intermediate of the gas-phase silylation Rh(MeCp)(chd) + SiH4 → Rh(SiH3)(chd) + MeCpH, singlet, whose only reacting bonds are the old Rh-C and the new Rh-Si, off the path; MeCpH: 1-methylcyclopentadiene, chd: 1,3-cyclohexadiene by ωB97M-V//ωB97X-D3(BJ) (remark: not checked against measurements) -> enthalpy change from the free reactants at 298 K -18.4 kJ/mol
germanium (Ge) in No. 227, (111) cleavage, cut between atomic planes 2.46 Å apart by r2SCAN+rVV10 on r2SCAN geometries (remark: not checked against measurements) -> relaxed W_sep (1×1 cell, total for the two surfaces) 2.72 J/m^2, unrelaxed work of separation (both surfaces combined) 2.74 J/m^2, maximum traction under rigid separation (estimated at the r2SCAN peak-traction opening) 17.8 GPa
Hf substituting for one Ti atom at a depth of 5.1 Å in Si/Ti-terminated TiSi(210), axes b < c < a by BEEF-vdW on rescaled rev-vdW-DF2 geometries (remark: the same calculation in rev-vdW-DF2 missed its lab check on pure metals) -> formation energy of substitutional Hf on the Ti site (referenced to the elemental solids) 0.11 eV
solid Fe(C17H29)(C7H19Si2) (C17H29 has SMILES CC(C)(C)c1cc(C(C)(C)C)[c-](C(C)(C)C)c1, C7H19Si2 has SMILES C[Si](C)(C)[CH-][Si](C)(C)C), molecular crystal, space group P21/c, 4 formula units per primitive cell by rev-vdW-DF2 (remark: this method missed its lab check on differences between like compounds; this functional's sublimation energies depend on the pseudopotentials) -> ΔE_sub (static, no vibrations) 141.8 kJ/mol, heat of sublimation at 298 K (approximated as static energy − 2RT) 136.9 kJ/mol, E(unrelaxed isolated molecule) − E(crystal per molecule) 145.3 kJ/mol, energy change on relaxing an isolated molecule from its crystal geometry -3.5 kJ/mol